formula  space group  method  result
BaRhCuSb2  P4/nmm  r2SCAN  main component Vzz of the EFG tensor at Ba 3.95 ×10²¹ V/m²; ηQ(Ba) 0.00; Ba quadrupolar coupling constant CQ (absolute value) 22.5 MHz; max. NQR freq. (Ba) 11.3 MHz; main component Vzz of the EFG tensor at Rh -5.52 ×10²¹ V/m²; ηQ(Rh) 0.00
C7H4BrF2NO  No. 19  HSE06  computed lowest direct bandgap 4.92 eV; computed band gap including spin-orbit coupling 4.91 eV
palladium platinum antimonide (Pd3Pt2Sb)  No. 65  r2SCAN  shear modulus 42.6 GPa; Young's modulus of elasticity 119 GPa; Poisson's ratio ν 0.40; density ρ 14.5 g/cc; bulk modulus 195 GPa; A^U 1.8
Ag3 As2 Fe1 O8  No. 12  r²SCAN+U  As 4p electron count per atom (filled states) 1.2; barycentre of the filled part of the As 4p band referenced to the valence band edge Ev -5.91 eV; O 2p electron count per atom (filled states) 5.0; barycentre of the filled part of the O 2p band referenced to the valence band edge Ev -3.72 eV
O8 S2 Tl1 V1  No. 147  r²SCAN+U  basal-plane hole effective mass 3.9 m_0
As1 B2 Nb4 Sn1  No. 187  r2SCAN  B 2p electron count per atom (filled states) 2.4; occupied B 2p band center relative to the Fermi level -3.04 eV; As 4s electron count per atom (filled states) 1.5; occupied As 4s band center relative to the Fermi level -11.72 eV; As 4p electron count per atom (filled states) 3.5; occupied As 4p band center relative to the Fermi level -3.74 eV
Au2Zn2Bi intermetallic  No. 139  r2SCAN  bare intraband plasma frequency ħω_p 6.88 eV; minimum Drude plasma frequency over polarization directions 5.41 eV; lowest-energy plasmon 11.75 eV; plasmonic FOM (−Re ε/Im ε) at 633 nm 0.67; fraction of incident sunlight absorbed by an opaque specimen 26 %; visible transmittance T_vis at a film thickness of 10 nm 18 %
C3 K1 O3  No. 70  HSE06  computed lowest direct bandgap 1.88 eV; computed band gap including spin-orbit coupling 1.79 eV
Bi1 C1 Ga1 Sc4  No. 63  r2SCAN  Fermi-level DOS projected onto Sc 3d orbitals (per eV per Sc atom) 0.15; Fermi-level DOS projected onto Ga 4s orbitals (per eV per Ga atom) 0.002; Fermi-level DOS projected onto Ga 4p orbitals (per eV per Ga atom) 0.059; Fermi-level DOS projected onto C 2p orbitals (per eV per C atom) 0.007; Fermi-level DOS projected onto Bi 6s orbitals (per eV per Bi atom) 0.001; Fermi-level DOS projected onto Bi 6p orbitals (per eV per Bi atom) 0.011
AuSn2Bi intermetallic  No. 160  r²SCAN+rVV10  average Bader volume of Au 25.7 Å³; average Bader volume of Sn 24.3 Å³; average Bader volume of Bi 33.2 Å³
Mg8Mn intermetallic  No. 139  r2SCAN  average Bader charge of Mg 0.50 e; average Bader charge of Mn -4.02 e
Co3Ni intermetallic  No. 166  r2SCAN  nearest-neighbour spacing d(Co–Co) 2.47 Å; nearest-neighbour spacing d(Ni–Ni) 2.47 Å